First-principles data

formula  space group  case  method  electronic DOS in a window of about ±0.4 eV centered on the Fermi energy [states/eV per atom]
AuSn3  C2  neutral Sn-on-Au antisite, 32-atom cell  r2SCAN  0.426
Sc2SbBi  Pbcm, No. 57  Se on the Bi site (SeBi), 1 out of 8  HSE12s  0.228
Zr2TiMoC4  P-1  -  r2SCAN+SOC  0.324
Ir10CoAu  C2/m, No. 12  -  WC  1.222
PtAu2Cu3  C2/m, No. 12  neutral antisite Pt on the Au sublattice (PtAu) (site 2 of 3), cell size N_atoms = 36  HSE06  0.218
Sc8C3NS3  R-3m, No. 166  neutral S self-interstitial (S_i), cell size N_atoms = 30  mBEEF  0.212
TiWMn4  F-43m, No. 216  -  r2SCAN+SOC  1.312
K2ScRuO6  Fm-3m  neutral Sc-on-K antisite, 40-atom cell  HSE06  0.321